Li4VCl6F (F-43m) was studied in r2SCAN+U, where its calculated band gap equals 1.49 eV.
Within r2SCAN+U, chromium(III) oxychloride (Pmmn) is found to have a formation energy per atom of -1.94 eV/atom. In experiments on it, the formation enthalpy is -566.47 kJ/mol (298 K).